Simulation summary

crystal; case; functional; remark; result
step WO2Cl2* + Si* → WO2Cl* + SiCl* on the Si-terminated (112) facet of the tetragonal phase of WSi2; -; harmonic transition-state theory on r2SCAN+rVV10//rev-vdW-DF2; "the same calculation in rev-vdW-DF2 missed its lab check on barriers; the surface itself rearranges"; "200 °C forward rate constant per site at unit coverages, log10(k/s⁻¹) 4.6; 300 °C forward rate constant per site at unit coverages, log10(k/s⁻¹) 6.1; 400 °C forward rate constant per site at unit coverages, log10(k/s⁻¹) 7.1; common logarithm of the rate constant of the back reaction in s⁻¹ per site, at 300 °C and unit coverages 2.0"
the reaction CH3CHCHC* → CH2CHCHC* + H* on Al-terminated γ-TiAl(110); -; harmonic transition-state theory on RPBE//rev-vdW-DF2; -; "log10 of the forward rate coefficient in s⁻¹ at 200 °C -1.4; log10 of the forward rate coefficient in s⁻¹ at 300 °C 1.0; log10 of the forward rate coefficient in s⁻¹ at 400 °C 2.7; common logarithm of the rate constant of the back reaction in s⁻¹ per site, at 300 °C and unit coverages 1.9"
scission of a ring bond in cyclo[CH(O)CHCHCHCH]*, yielding CHCHCHCHCHO*, on Rh(111); -; harmonic transition-state theory on rev-vdW-DF2; this method missed its lab check on barriers; "log10 of the forward rate coefficient in s⁻¹ at 200 °C 6.6; log10 of the forward rate coefficient in s⁻¹ at 300 °C 7.7; log10 of the forward rate coefficient in s⁻¹ at 400 °C 8.6; log10 k_b(300 °C) in s⁻¹, backward reaction 3.8"
surface reaction C5* (ring) → CCCCC* on Ir(111); ring-C5: a ring of bare carbon atoms; harmonic transition-state theory on optB88-vdW//rev-vdW-DF2; the same calculation in rev-vdW-DF2 missed its lab check on barriers; "log10 of the forward rate coefficient in s⁻¹ at 200 °C 11.5; log10 of the forward rate coefficient in s⁻¹ at 300 °C 11.8; log10 of the forward rate coefficient in s⁻¹ at 400 °C 12.0; log10 k_b(300 °C) in s⁻¹, backward reaction -3.7"
surface reaction CH2C(C)CH_ads → CH2C(C)C_ads + H_ads on single-crystal Ru(0001); -; harmonic transition-state theory on RPBE//rev-vdW-DF2; -; "log10 of the forward rate coefficient in s⁻¹ at 200 °C 5.2; log10 of the forward rate coefficient in s⁻¹ at 300 °C 6.6; log10 of the forward rate coefficient in s⁻¹ at 400 °C 7.6; common logarithm of the rate constant of the back reaction in s⁻¹ per site, at 300 °C and unit coverages 8.4"
the reaction chain-C6* → CCCCC* + C* on Al/Rh-terminated RhAl(110); chain-C6: a chain of bare carbon atoms; harmonic transition-state theory on r2SCAN+rVV10//rev-vdW-DF2; the same calculation in rev-vdW-DF2 missed its lab check on barriers; "log10 of the forward rate coefficient in s⁻¹ at 200 °C -15.0; log10 of the forward rate coefficient in s⁻¹ at 300 °C -10.2; log10 of the forward rate coefficient in s⁻¹ at 400 °C -6.9; common logarithm of the rate constant of the back reaction in s⁻¹ per site, at 300 °C and unit coverages 1.8"
the reaction CHOH* → CH* + OH* on Co(0001); -; harmonic transition-state theory on RPBE//rev-vdW-DF2; -; "log10 of the forward rate coefficient in s⁻¹ at 200 °C 6.4; log10 of the forward rate coefficient in s⁻¹ at 300 °C 7.6; log10 of the forward rate coefficient in s⁻¹ at 400 °C 8.5; common logarithm of the rate constant of the back reaction in s⁻¹ per site, at 300 °C and unit coverages 0.9"
reaction Hf(N(CH3)2)3N* → Hf(N(CH3)2)3* + N* on Hf/N-terminated HfN(100); -; harmonic transition-state theory on r2SCAN+rVV10//rev-vdW-DF2; "the same calculation in rev-vdW-DF2 missed its lab check on barriers; the program warned about an electronic state"; "log10 of the forward rate coefficient in s⁻¹ at 200 °C -19.7; log10 of the forward rate coefficient in s⁻¹ at 300 °C -14.1; log10 of the forward rate coefficient in s⁻¹ at 400 °C -10.2; common logarithm of the rate constant of the back reaction in s⁻¹ per site, at 300 °C and unit coverages 8.7"
scission of SiF2CH3* into SiFCH3* and F* on the (011) face of PtSi terminated by Si (axes b < a < c); -; harmonic transition-state theory on RPBE//rev-vdW-DF2; -; "log10 of the forward rate coefficient in s⁻¹ at 200 °C 3.0; log10 of the forward rate coefficient in s⁻¹ at 300 °C 4.6; log10 of the forward rate coefficient in s⁻¹ at 400 °C 5.8; common logarithm of the rate constant of the back reaction in s⁻¹ per site, at 300 °C and unit coverages 3.6"
CH2CHC* → CHCHC* + H* on the Si-terminated NiSi2(111) surface; -; harmonic transition-state theory on r2SCAN+rVV10//rev-vdW-DF2; the same calculation in rev-vdW-DF2 missed its lab check on barriers; "log10 of the forward rate coefficient in s⁻¹ at 200 °C -3.0; log10 of the forward rate coefficient in s⁻¹ at 300 °C -0.2; log10 of the forward rate coefficient in s⁻¹ at 400 °C 1.8; common logarithm of the rate constant of the back reaction in s⁻¹ per site, at 300 °C and unit coverages 0.4"
reaction Mo((CH3)3CN)2(N(CH3)2)2* → Mo((CH3)3CN)2(CH3NCH2)(N(CH3)2)* + H* on Mo(110) precovered with 24.0 B per nm²; cell cross-section 1.75 nm^2; harmonic transition-state theory on rev-vdW-DF2; "this method missed its lab check on clean surfaces' barriers; the barrier may be too high, as the path starts above the reactants' lowest state; the search may have missed a lower arrangement of the layer"; "log10 of the forward rate coefficient in s⁻¹ at 200 °C -3.5; log10 of the forward rate coefficient in s⁻¹ at 300 °C -0.6; log10 of the forward rate coefficient in s⁻¹ at 400 °C 1.4; common logarithm of the rate constant of the back reaction in s⁻¹ per site, at 300 °C and unit coverages -3.2; log10 of the reaction probability per incident gas molecule at 300 °C 0.0"
reaction Ti(N(CH3)2)2CpN* → Ti(N(CH3)2)CpN* + N(CH3)2* on N/Ti-terminated TiN(100); -; harmonic transition-state theory on rev-vdW-DF2; "this method missed its lab check on barriers; the saddle has no imaginary mode on a rigid slab; the barrier may be too low, as DFT didn't follow the whole path"; "log10 of the forward rate coefficient in s⁻¹ at 200 °C 7.4; log10 of the forward rate coefficient in s⁻¹ at 300 °C 8.3; log10 of the forward rate coefficient in s⁻¹ at 400 °C 8.9; common logarithm of the rate constant of the back reaction in s⁻¹ per site, at 300 °C and unit coverages 2.2"
TiCl2* + H* → TiCl* + HCl* on Al-terminated Al3Ti(110); -; harmonic transition-state theory on r2SCAN+rVV10//rev-vdW-DF2; the same calculation in rev-vdW-DF2 missed its lab check on barriers; "200 °C forward rate constant per site at unit coverages, log10(k/s⁻¹) -7.3; 300 °C forward rate constant per site at unit coverages, log10(k/s⁻¹) -3.4; 400 °C forward rate constant per site at unit coverages, log10(k/s⁻¹) -0.8; common logarithm of the rate constant of the back reaction in s⁻¹ per site, at 300 °C and unit coverages 12.1"
H2(ads) + F(ads) → HF(ads) + H(ads) on Si-terminated TaSi2(10-12); -; harmonic transition-state theory on rev-vdW-DF2; "this method missed its lab check on barriers; DFT didn't follow the whole path"; "200 °C forward rate constant per site at unit coverages, log10(k/s⁻¹) -2.0; 300 °C forward rate constant per site at unit coverages, log10(k/s⁻¹) -0.1; 400 °C forward rate constant per site at unit coverages, log10(k/s⁻¹) 1.2; common logarithm of the rate constant of the back reaction in s⁻¹ per site, at 300 °C and unit coverages 8.3"
Al(C2H5)Cl* dissociation to Al(C2H5)* + Cl* on the IrAl(110) surface exposing both Al and Ir; -; harmonic transition-state theory on RPBE//rev-vdW-DF2; -; "log10 of the forward rate coefficient in s⁻¹ at 200 °C 10.4; log10 of the forward rate coefficient in s⁻¹ at 300 °C 10.8; log10 of the forward rate coefficient in s⁻¹ at 400 °C 11.1; common logarithm of the rate constant of the back reaction in s⁻¹ per site, at 300 °C and unit coverages 11.4"
reaction NbCp(CO)4* → Nb(CO)4* + (Cp)* on Si-terminated NbSi2(10-12); -; harmonic transition-state theory on r2SCAN+rVV10//rev-vdW-DF2; "the same calculation in rev-vdW-DF2 missed its lab check on barriers; the barrier may be far too high, as the path may not begin at the reactant's lowest pose"; "log10 of the forward rate coefficient in s⁻¹ at 200 °C 0.5; log10 of the forward rate coefficient in s⁻¹ at 300 °C 2.7; log10 of the forward rate coefficient in s⁻¹ at 400 °C 4.3; log10 of the reaction probability per incident gas molecule at 300 °C -1.9"
reaction C2* → 2 C* on Mo/N-terminated β-Mo2N(001); -; harmonic transition-state theory on RPBE//rev-vdW-DF2; "the saddle has no imaginary mode on a rigid slab; a lower path, on which other bonds change too, may exist"; "log10 of the forward rate coefficient in s⁻¹ at 200 °C -6.4; log10 of the forward rate coefficient in s⁻¹ at 300 °C -3.0; log10 of the forward rate coefficient in s⁻¹ at 400 °C -0.6; common logarithm of the rate constant of the back reaction in s⁻¹ per site, at 300 °C and unit coverages -15.6"
SiCl3N(CH3)2_ads → SiCl2N(CH3)2_ads + Cl_ads on silicon-terminated TiSi2(111) with the C54 structure; -; harmonic transition-state theory on RPBE//rev-vdW-DF2; the reactant is unbound in this method, so this means little; "log10 of the forward rate coefficient in s⁻¹ at 200 °C 1.8; log10 of the forward rate coefficient in s⁻¹ at 300 °C 3.6; log10 of the forward rate coefficient in s⁻¹ at 400 °C 4.9"
elementary step CoCl* → Co* + Cl* on Co/Si-terminated CoSi(100); -; harmonic transition-state theory on rev-vdW-DF2; this method missed its lab check on barriers; "log10 of the forward rate coefficient in s⁻¹ at 200 °C 4.3; log10 of the forward rate coefficient in s⁻¹ at 300 °C 5.8; log10 of the forward rate coefficient in s⁻¹ at 400 °C 6.8; common logarithm of the rate constant of the back reaction in s⁻¹ per site, at 300 °C and unit coverages 12.4"
the reaction Al(C2H5)2(Cp)* → Al(C2H5)(Cp)* + C2H5* on Al/Ni-terminated NiAl(110); -; harmonic transition-state theory on r2SCAN+rVV10//rev-vdW-DF2; the same calculation in rev-vdW-DF2 missed its lab check on barriers; "log10 of the forward rate coefficient in s⁻¹ at 200 °C 6.5; log10 of the forward rate coefficient in s⁻¹ at 300 °C 7.6; log10 of the forward rate coefficient in s⁻¹ at 400 °C 8.5; common logarithm of the rate constant of the back reaction in s⁻¹ per site, at 300 °C and unit coverages 9.4; log10 of the reaction probability per incident gas molecule at 300 °C 0.0"
reaction Mo((CH3)3CN)2(CH3NCH2)(N(CH3)2)* → Mo((CH3)3CN)2(N(CH3)2)* + CH3NCH2* on Si-terminated tetragonal MoSi2(112); -; harmonic transition-state theory on RPBE//rev-vdW-DF2; -; "log10 of the forward rate coefficient in s⁻¹ at 200 °C 7.0; log10 of the forward rate coefficient in s⁻¹ at 300 °C 8.1; log10 of the forward rate coefficient in s⁻¹ at 400 °C 8.8; common logarithm of the rate constant of the back reaction in s⁻¹ per site, at 300 °C and unit coverages -1.9"
the reaction Al(CH3)2(Cp)* → Al(CH3)2* + (Cp)* on Al/Sc-terminated Al3Sc(111); -; harmonic transition-state theory on optB88-vdW//rev-vdW-DF2; the same calculation in rev-vdW-DF2 missed its lab check on barriers; "log10 of the forward rate coefficient in s⁻¹ at 200 °C 10.9; log10 of the forward rate coefficient in s⁻¹ at 300 °C 11.2; log10 of the forward rate coefficient in s⁻¹ at 400 °C 11.4; common logarithm of the rate constant of the back reaction in s⁻¹ per site, at 300 °C and unit coverages 2.8; log10 of the reaction probability per incident gas molecule at 300 °C 0.0"
reaction HN(CH3)2(a) → N(CH3)2(a) + H(a) on RhSi(011) in the MnP structure with Si termination (axes b < a < c); -; harmonic transition-state theory on rev-vdW-DF2; this method missed its lab check on barriers; "log10 of the forward rate coefficient in s⁻¹ at 200 °C 6.1; log10 of the forward rate coefficient in s⁻¹ at 300 °C 7.3; log10 of the forward rate coefficient in s⁻¹ at 400 °C 8.1; common logarithm of the rate constant of the back reaction in s⁻¹ per site, at 300 °C and unit coverages 7.3; log10 of the reaction probability per incident gas molecule at 300 °C 0.0"
CH3F* dissociation to CH3* + F* on the NiSi(111) surface exposing both Ni and Si; -; harmonic transition-state theory on RPBE//rev-vdW-DF2; a structure isn't fully relaxed; "log10 of the forward rate coefficient in s⁻¹ at 200 °C 6.9; log10 of the forward rate coefficient in s⁻¹ at 300 °C 7.8; log10 of the forward rate coefficient in s⁻¹ at 400 °C 8.4; common logarithm of the rate constant of the back reaction in s⁻¹ per site, at 300 °C and unit coverages -16.9; log10 of the reaction probability per incident gas molecule at 300 °C -7.3"
reaction Mo((CH3)3CN)2* → Mo(CH3C(CH2)(CH3)N)((CH3)3CN)* + H* on Si-terminated Mo3Si(110); -; harmonic transition-state theory on r2SCAN+rVV10//rev-vdW-DF2; the same calculation in rev-vdW-DF2 missed its lab check on barriers; "log10 of the forward rate coefficient in s⁻¹ at 200 °C 2.5; log10 of the forward rate coefficient in s⁻¹ at 300 °C 4.2; log10 of the forward rate coefficient in s⁻¹ at 400 °C 5.5; common logarithm of the rate constant of the back reaction in s⁻¹ per site, at 300 °C and unit coverages 8.3"
loss of Cl from Al(CH3CH(CH2)CH3)Cl* forming Al(CH3CH(CH2)CH3)* and Cl* over RuAl(100) (Al-terminated); -; harmonic transition-state theory on optB88-vdW//rev-vdW-DF2; the same calculation in rev-vdW-DF2 missed its lab check on barriers; "log10 of the forward rate coefficient in s⁻¹ at 200 °C 7.2; log10 of the forward rate coefficient in s⁻¹ at 300 °C 8.2; log10 of the forward rate coefficient in s⁻¹ at 400 °C 8.9; common logarithm of the rate constant of the back reaction in s⁻¹ per site, at 300 °C and unit coverages 11.9"
the reaction NH3* + O* → NH2* + OH* on Al-terminated Al3Ta(110); -; harmonic transition-state theory on r2SCAN+rVV10//rev-vdW-DF2; the same calculation in rev-vdW-DF2 missed its lab check on barriers; "200 °C forward rate constant per site at unit coverages, log10(k/s⁻¹) 6.5; 300 °C forward rate constant per site at unit coverages, log10(k/s⁻¹) 7.4; 400 °C forward rate constant per site at unit coverages, log10(k/s⁻¹) 8.0; common logarithm of the rate constant of the back reaction in s⁻¹ per site, at 300 °C and unit coverages 6.1"
elementary step CHCHCH* → C2H2* + CH* on CoAl(110) with mixed Al/Co termination; -; harmonic transition-state theory on optB88-vdW//rev-vdW-DF2; the same calculation in rev-vdW-DF2 missed its lab check on barriers; "log10 of the forward rate coefficient in s⁻¹ at 200 °C 8.3; log10 of the forward rate coefficient in s⁻¹ at 300 °C 9.2; log10 of the forward rate coefficient in s⁻¹ at 400 °C 9.8; common logarithm of the rate constant of the back reaction in s⁻¹ per site, at 300 °C and unit coverages 2.2"
*CH2C(N)CHO + *O → *CH2C(N)CO + *OH on Cu(111); -; harmonic transition-state theory on r2SCAN+rVV10//rev-vdW-DF2; the same calculation in rev-vdW-DF2 missed its lab check on barriers; "200 °C forward rate constant per site at unit coverages, log10(k/s⁻¹) 0.9; 300 °C forward rate constant per site at unit coverages, log10(k/s⁻¹) 3.2; 400 °C forward rate constant per site at unit coverages, log10(k/s⁻¹) 4.8; common logarithm of the rate constant of the back reaction in s⁻¹ per site, at 300 °C and unit coverages 5.2"
reaction SiCH3* + H* → CH4* + Si* on Si-terminated TiSi(210) (axes b < c < a); -; harmonic transition-state theory on r2SCAN+rVV10//rev-vdW-DF2; "the same calculation in rev-vdW-DF2 missed its lab check on barriers; a lower path, on which other bonds change too, may exist"; "200 °C forward rate constant per site at unit coverages, log10(k/s⁻¹) -8.5; 300 °C forward rate constant per site at unit coverages, log10(k/s⁻¹) -4.5; 400 °C forward rate constant per site at unit coverages, log10(k/s⁻¹) -1.7; common logarithm of the rate constant of the back reaction in s⁻¹ per site, at 300 °C and unit coverages -6.9"
H2O* → OH* + H* step on the Ni-terminated δ-Ni2Si(100) slab (axes b < a < c); -; harmonic transition-state theory on optB88-vdW//rev-vdW-DF2; the same calculation in rev-vdW-DF2 missed its lab check on barriers; "log10 of the forward rate coefficient in s⁻¹ at 200 °C 3.3; log10 of the forward rate coefficient in s⁻¹ at 300 °C 4.8; log10 of the forward rate coefficient in s⁻¹ at 400 °C 5.9; common logarithm of the rate constant of the back reaction in s⁻¹ per site, at 300 °C and unit coverages 2.9; log10 of the reaction probability per incident gas molecule at 300 °C -4.8"
CH2CH* → C2H2* + H* on the Si-terminated Mo5Si3(110) surface; -; harmonic transition-state theory on optB88-vdW//rev-vdW-DF2; "the same calculation in rev-vdW-DF2 missed its lab check on barriers; the barrier may be too low, as DFT didn't follow the whole path"; "log10 of the forward rate coefficient in s⁻¹ at 200 °C 5.6; log10 of the forward rate coefficient in s⁻¹ at 300 °C 6.9; log10 of the forward rate coefficient in s⁻¹ at 400 °C 7.7; common logarithm of the rate constant of the back reaction in s⁻¹ per site, at 300 °C and unit coverages 3.4"